rhombohedral Cs4CrGeBr12 (R-3m, No. 166), uniaxial [0001] strain of -1.5%
functional: PBEsol
computed bandgap energy: 0.0 eV

rhombohedral Mo3Ru3Ga2 (R3m, No. 160), +3% equibiaxial strain in (0001)
functional: r2SCAN
near-Fermi-level density of states (DOS, window half-width ≈ 0.2 eV): 0.331 states/eV per atom
E_strain: 32.21 meV per atom
mean in-plane stress σ_∥ (positive = tensile): 11.38 GPa